Computed values

wurtzite AlN, Al-site vanadium, charge 0, spin 1, about C3v symmetry; r2SCAN on HSE06 geometries; net spin on all the Al atoms 0.07 electrons; net spin on all the N atoms 0.10 electrons; net spin on all the V atoms 1.82 electrons
bare wurtzite ZnO(10-10), C atom (in CH3; bonded to 3 H, and to Zn of the surface) of the adsorbed product of the step AlMe3 → AlMe2* + Me*, coverage 0.75 per nm²; PBEsol ΔSCF on r2SCAN+rVV10 geometries (remark: not checked against measurements; the product may have lower forms); core-level C 1s binding-energy shift (relative to C bonded to 3 H and Al in gaseous AlMe3) -1.52 eV
the aqueous conversion of [WO2(C2H4O2)(OH)(H2O)]⁻ (distorted octahedral, singlet, ligand bound by 2 alcohol O) to [WO2(C2H4O2)(OH)]⁻ (trigonal bipyramidal, singlet, ligand bound by 2 alcohol O), balanced by liquid water; ligand, in any protonation state: ethylene glycol; PBE0-D3(BJ)/SMD//B3LYP-D4 with no outer waters (remark: not checked against measurements); standard Gibbs energy change at 25 °C -15.4 kJ/mol
amorphous Ti₃₅Al₁₅N₅₀ with one added In atom, relaxed from the largest voids, mean over sites; RPBE on r2SCAN geometries (remark: not checked against measurements; a learned potential made the glass); solution energy (against bulk In) 2.53 eV
Mo(N(CH₃)₂)4 adsorbed on the Mo(321) surface carrying 5.4 preadsorbed Si atoms per nm², 1.67 nm² cell; rev-vdW-DF2; longest Mo-N bond length within the adsorbate 1.95 Å; longest C-N bond length within the adsorbate 1.46 Å; C-H bond length within the adsorbate 1.14 Å
gaseous ZrOBr, name: bromooxozirconium; ωB97M-V//ωB97X-D3(BJ) (remark: spin-contaminated); Zr 5s share of the extra electron's orbital in the relaxed anion 65 %; Zr 4d share of the extra electron's orbital in the relaxed anion 13 %; share of the extra electron's orbital in the relaxed anion that lies outside the free atoms' occupied shells 16 %; root-mean-square radius of the extra electron's orbital in the relaxed anion 2.3 Å
tetragonal rutile SnO₂, Sn-site Pd (PdSn), charge -1, spin 1/2, about C2h symmetry, nucleus: O with 1 Pd at 2.04 Å and 2 Sn at 2.05 Å, 2.04 Å from the atom with the most spin, mean of 2 alike; PBEsol on HSE06 geometries; isotropic ¹⁷O hyperfine coupling a -23.6 MHz; axial ¹⁷O hyperfine coupling b (A∥ = a + 2b) -2.59 MHz; quadrupole coupling eQVzz/h of ¹⁷O 8.09 MHz; net spin on the atom (in its Voronoi cell) 0.015 electrons
otherwise clean InAs(110) surface, reaction PH3(g) + CH3* → PH2* + CH4(g) (exchange with a surface group; the molecule's H atom bonds to the surface group's C atom, and the rest of the molecule stays on the surface) at a surface In atom, a neighbouring As bears H, 1.57 nm² cell; HSE06-D3(BJ)//r2SCAN+rVV10 (remark: not checked against measurements); activation barrier (from the adsorbed state) 1.08 eV; transition-state energy (relative to the separated reactants) 0.19 eV; reverse barrier (from the adsorbed products) 1.45 eV
Ca/1H-NbS₂ monolayer with one upper-face S monovacancy (one Ca atom, no substrate); rev-vdW-DF2 (remark: the same calculation in r2SCAN+rVV10 missed its lab check); binding energy (at its deepest site, against the free atom, positive if bound) 4.45 eV; energy relative to the free atom (at the transition state for passing through) -0.50 eV; energy relative to bulk Ca (at its deepest site) -2.58 eV; energy relative to bulk Ca (at the transition state for passing through) 1.37 eV; energy relative to an adatom on the pristine sheet (at its deepest site) 0.73 eV; energy relative to an adatom on the pristine sheet (at the transition state for passing through) 4.68 eV
hydrogen-passivated Si₀.₅Ge₀.₅(100)-2×1 surface with a single H bonded to every dimer atom, etch step H2O2(g) → H2O (near the surface, with no covalent bond to it) + O (on a further Si and a further Si), with the surface's Si-Si parted (the first reaction of H2O2 near the Si-Ge back bond of (*Ge)2(*GeH)SiH), near the site: one Ge that starts bonded to Si at 2.39, Si at 2.40, Si at 2.44 and Ge at 2.45 Å, 1.22 nm² cell; RPBE//r2SCAN+rVV10 (remark: not checked against measurements; one random arrangement of the alloy); adsorption energy before reaction (negative if bound) 0.13 eV; reaction energy (from the separated reactants to the product) -3.99 eV
sphalerite ZnSe, Zn-site Pt (PtZn); HSE06 (remark: spin-orbit coupling matters here, and is left out; less sure for a partly filled d or f shell; a charge may not be stable; the host's gap may be too narrow); transition level above valence band (-1/-2) 2.34 eV; transition level below conduction band (-1/-2) 0.08 eV
H-terminated Si(100)-(2×1) (one H per dimer atom), etch step (*Si)2(*SiH)SiF + HF(g) + H2O(g) → (*Si)2SiF2 + *SiH2 + H2O(g) (HF breaking the Si-Si dimer bond, with H2O as the proton's relay; doped with As; As in place of a subsurface Si, two bonds from the site), 1.18 nm² cell; r2SCAN+rVV10 (remark: not checked against measurements; a state is metallic, and so sensitive to the k-mesh); co-adsorption energy of both molecules before reaction (negative if bound) -0.95 eV
cleavage by aqueous HF of the Sn–N bond in a Sn(OH)₃-NHSn(OH)₃ cluster modeling the oxidized surface of tin nitride, 3 further explicit waters, etchant at 1 mol/L, a path on which the metal first binds the new group; ωB97M-V/SMD//B3LYP-D4 (remark: this method missed its lab check; includes the metal's uptake of water; the metal may hold too few waters; forms with a further bridge, which can be much lower, were left out); electronic energy of the intermediate relative to the separated reactants (with the bond whole and a new group other than water on the metal) -213.6 kJ/mol; electronic energy of the second transition state relative to the separated reactants (Sn-N breaks and H transfer) -145.1 kJ/mol; electronic energy of the product complex relative to the separated reactants -221.5 kJ/mol
reaction Cu(hfac)(cod)(g) + 3 Al(C2H5)3(g) → CuAl2(s) + Al(C2H5)2(hfac)(g) + cod(g) + 7 C2H4(g) + 7/2 H2(g), cod: 1,5-cyclooctadiene, hfac: hexafluoroacetylacetonate; ωB97M-V with measured sublimation enthalpies and rev-vdW-DF2's formation energy of the solid (remark: this method missed its lab check); reaction enthalpy at 298 K 3.35 eV
the reaction Si(CH3)3(OC(CH3)(CHC(CH3)(O)))* → acac* + Si(CH3)3* on Cu(111), acac: acetylacetonate; optB88-vdW//rev-vdW-DF2 (remark: the same calculation in rev-vdW-DF2 missed its lab check); activation barrier from the adsorbed reactant 1.56 eV; energy of the transition state relative to the gas-phase reactant 0.31 eV
clean (1̄11)-oriented monoclinic HfO₂ surface, reacted SiMe3(OH) (split into C3H9OSi (on Hf) and H (on O)), coverage 0.76 per nm²; r2SCAN on r2SCAN+rVV10 geometries (remark: other products may be lower); shift of the vacuum level by the adsorbate (relative to the adsorbate-free surface) -0.35 eV
HfO₂:(Al,H) in the polar Pca2₁ phase, 3.12% cation-site Al and 1.56% anion-site H, stress-free, one quasi-random Hf31AlO63H cell, single domain, axis 1 the long one and 3 along the polarization as counted from fluorite; LDA (remark: not checked against measurements); piezoelectric constant e33 -1.59 C/m²; piezoelectric constant e31 -1.34 C/m²; piezoelectric constant e32 -1.40 C/m²; piezoelectric constant e15 -0.18 C/m²; piezoelectric constant e24 0.71 C/m²
4H-SiC [P63mc], Ga on Si's site next to Ti on Si's site, 4H polytype, charge 0, spin 1/2, on the hexagonal site of Si and the quasi-cubic site of Si, about Cs symmetry, nucleus: C with 4 Si at 1.87 to 1.89 Å, 2.99 Å from the atom with the most spin, mean of 2 alike; r2SCAN on HSE06 geometries (remark: probably depends on the cell's size); net spin on the atom (in its Voronoi cell) 0.025 electrons
CoSi2 [Fm-3m], La migration by the vacancy mechanism, on Si's site, paired with a vacancy of Si, rich limits set by the pure elements or spontaneous vacancies, ignoring other compounds; RPBE on r2SCAN geometries (remark: the same calculation in r2SCAN missed its lab check; a structure wasn't relaxed in its final electronic state; an upper bound; diffusion in real samples may be far faster); activation energy of diffusion with equilibrium vacancies (Co-rich) 0.94 eV; activation energy of diffusion with equilibrium vacancies (Si-rich) 1.56 eV
W_Zn-doped Zn₂SnO₄ (P₄₁₂₂) at 12.5% site fraction, 3.1×10²¹ W/cm³, periodic array of neutral dopants, site beside 6 O, at the undoped r2SCAN lattice, site symmetry 2, no spin-orbit coupling; TASK on r2SCAN geometries (remark: not checked against measurements; the valence band edge is ill-defined); mean energy of the minority-spin W d level in the conduction band (above the valence band edge) 6.11 eV; bottom of the minority-spin W d level in the conduction band (above the valence band edge) 5.28 eV; top of the minority-spin W d level in the conduction band (above the valence band edge) 6.65 eV; filling of the minority-spin W d level in the conduction band 0.0 %; share on W of the minority-spin W d level in the conduction band 55 %
Ga-Zn-O in the amorphous phase (Ga:Zn at. ratio 5:1), O atom (bonded to 3 Ga at 1.86 to 1.91 Å) (the higher in coupling of 2 such), defect-free, quenched sample 3; LAK on r2SCAN geometries (remark: such values missed their lab check; a learned potential made the glass); quadrupole coupling C_Q of ¹⁷O 5.95 MHz
clean (0001) surface of ruthenium, band of the C-H stretch of CH2 bonded to three Ru (the higher in wavenumber of 2 such; one mode per cell) at the reacting site after the step Me* → CH2* + H* (earlier: Me is adsorbed alone), 1.0 nm² cell; r2SCAN+rVV10 (remark: such values missed their lab check in r2SCAN+rVV10; the product may have lower forms); harmonic wavenumber 3037 cm-1; anharmonic wavenumber (Morse estimate) 2901 cm-1; harmonic wavenumber with D in place of H 2230 cm-1
In-Ga-O in the amorphous phase (In:Ga at. ratio 3:1), Ga atom (neighbours O at 1.82, 1.82, 1.86 and 1.90 Å; nearest metal Ga at 3.17 Å), defect-free, quenched sample 7; r2SCAN ΔSCF (remark: not checked against measurements; a learned potential made the glass); core-level Ga 2p binding-energy shift (relative to its element's mean in the defect-free film) -0.36 eV
protolytic elimination of CH₃CHCH₂ from Pt(CH₂CHCH₂)₂ + CH₃SH to form Pt(CH₂CHCH₂)(CH₃S) in the gas phase; PBE0-D3(BJ)//ωB97X-D3(BJ) (remark: the same calculation in ωB97M-V missed its lab check on activation energies; the saddle lies below the separated products); activation enthalpy at 298 K (from separated reactants, singlet path) -13.2 kJ/mol
monoclinic-phase ZrO₂(1̄11) without adsorbates, one impact of a neutral 25 eV Ar atom, incident along the normal, aimed at a point 0.1 Å from the highest Zr atom, on a line that passes 1.71 Å from O at the top and 0.10 Å from Zr 0.9 Å below the top, slab at 0 K; r2SCAN molecular dynamics (remark: not checked against measurements; one trajectory, not a mean); number of the slab's bonds left broken (between the atoms that remain, after relaxing) 0.00
HfSSe (Se-Hf-S upward) on SnS₂, AbC BaC stacked heterobilayer, sites lettered from the bottom, anions in capitals, strained to a common lattice; r2SCAN+rVV10 (remark: not checked against measurements); valence band maximum relative to the vacuum above (at Γ) -6.095 eV; share of the valence band maximum on layer 1 from the bottom 0.00 %; share of the valence band maximum on layer 2 from the bottom 100 %; conduction band minimum relative to the vacuum above (at M) -5.197 eV; share of the conduction band minimum on layer 1 from the bottom 98 %; share of the conduction band minimum on layer 2 from the bottom 2 %
InAlP2 (P-4m2) with Zn on 12.5% of the In sites (1.4×10²¹ cm⁻³), ordered alloy, periodic array of neutral dopants, at the undoped r2SCAN lattice, no spin-orbit coupling; LAK on r2SCAN geometries (remark: not checked against measurements); dopant scattering potential for holes (rms matrix element times cell volume, between states 0.78 Å⁻¹ apart and 0.21 eV from the band edge) 51 eV Å³
aqueous [VO(HPO4)(H2O)4], distorted octahedral, doublet, ligand bound by 1 phosphoryl O, protonated at phosphoryl O; ligand, in any protonation state: phosphate; B3LYP-D4/C-PCM with no outer waters; highest harmonic wavenumber 3809 cm-1
bare RuAl(110), C atom (bonded to 3 H and C; one of 2 alike) of intact adsorbed iPrOH, coverage 1.00 per nm²; PBEsol ΔSCF on r2SCAN+rVV10 geometries (remark: not checked against measurements); core-level C 1s binding-energy shift (relative to C bonded to 3 H and C in gaseous iPrOH, a mean over 2 such atoms, after adding the adsorbate-free surface's work function) -1.14 eV
reaction Si₂H₆* → SiH₃SiH₂* + H* on Ni-terminated δ-Ni₂Si(100) (axes b < a < c) precovered with 5.7 CO per nm², 1.05 nm² cell; harmonic transition-state theory on r2SCAN+rVV10//rev-vdW-DF2 (remark: the same calculation in rev-vdW-DF2 missed its lab check on clean surfaces' barriers; an adsorbate has partly split; it may split as it lands); log10 of the forward rate constant in s⁻¹ (200 °C) 12.2; log10 of the forward rate constant in s⁻¹ (300 °C) 12.4; log10 of the forward rate constant in s⁻¹ (400 °C) 12.6
Ca1 O1 [Fm3̄m], in tension along [110], other stresses relaxed; r2SCAN; transverse strain (along [001], at 1% tensile strain) -0.2 %; transverse strain (along [001], at 2.5% tensile strain) -0.5 %; transverse strain (along [001], at 5% tensile strain) -1.1 %; transverse strain (along [001], at 7.5% tensile strain) -1.7 %; transverse strain (along [001], at 10% tensile strain) -2.3 %; transverse strain (along [001], at 12.5% tensile strain) -2.9 %
Ir(EtCp)(chd) adsorbed on Ir(100), chd: 1,3-cyclohexadiene; r2SCAN+rVV10//rev-vdW-DF2 (remark: the same calculation in rev-vdW-DF2 missed its lab check on binding energies; an adsorbed state has a lower form, perhaps behind a barrier); harmonic free energy of adsorption at 10 Pa (200 °C) -0.61 eV; harmonic free energy of adsorption at 10 Pa (300 °C) -0.33 eV; harmonic free energy of adsorption at 10 Pa (400 °C) -0.05 eV